Simulation summary

- holmium aluminum boride (HoAlB₄) in Cmmm, #65: r²SCAN (remark: 4f moments left out) net moment 0.00 μB/atom
- scandium ruthenium germanide (ScRu₂Ge) in Fm-3m, #225: r²SCAN net moment 0.00 μB/atom
- K4CaP14 in P1: r²SCAN net moment 0.00 μB/atom
- Na-Sr-Bi compound Na₄SrBi₂ in I4₁/amd, #141: HSE06+D3 net moment 0.00 μB/atom
- CaGe₄Se₅ in P1, #1: r2SCAN+rVV10 net moment 0.00 μB/atom
- copper gold vanadium selenide (Cu₂AuVSe₄) in P-42c, #112: r²SCAN net moment 0.00 μB/atom
- antiperovskite Fe₄N: r²SCAN net moment 2.18 μB/atom; vs measured: saturation moment per atom = 1.78 μB
- Sr4La5C18 in C2/m: r²SCAN net moment 0.00 μB/atom
- Zn₂NCl in Pna2₁, #33: r²SCAN net moment 0.00 μB/atom
- CdGe₃Te₄ in R3m, #160: r²SCAN net moment 0.00 μB/atom
- Rh-Bi compound RhBi₃ in Im-3, #204: r²SCAN net moment 0.00 μB/atom
- Bi₂PTe₃IBr₂ in Cm, #8: rev-vdW-DF2 net moment 0.00 μB/atom
- magnesium vanadium oxide (MgV₃O₇) in Pmmn, #59: r2SCAN+U (remark: the magnetic order is undecided) net moment 0.09 μB/atom
- BiTe₂S in Cmcm, #63: r2SCAN+rVV10 net moment 0.00 μB/atom
- Mo₆ThSe₂S₆ in R-3, #148: r²SCAN net moment 0.00 μB/atom
- Sn₂Zn₂CdRb₂Sb₆ in I-42m, #121: r²SCAN net moment 0.00 μB/atom
- Zr6NbS8 in Fm-3m: r²SCAN (remark: the magnetic order is undecided) net moment 0.02 μB/atom
- BiSnAl₃KSb₃ in P3m1, #156: r²SCAN net moment 0.00 μB/atom
- Ce2O2Se in Pnnm: r²SCAN net moment 0.40 μB/atom
- potassium zinc antimonide (KZn₂Sb₂) in I4/mmm, #139: r²SCAN net moment 0.00 μB/atom
- manganese iron nitride (Mn₃Fe₂N₃) in I4/mmm, #139: r²SCAN net moment 0.00 μB/atom
- niobium vanadium carbide (Nb₂V₂C₃) in C2/m, #12: r²SCAN net moment 0.00 μB/atom
- GeNb₉O₉Br₂₀F in Cm, #8: r²SCAN net moment 0.00 μB/atom
- Cs-K-Ag compound Cs₂KAg in P2₁/m, #11: r²SCAN net moment 0.00 μB/atom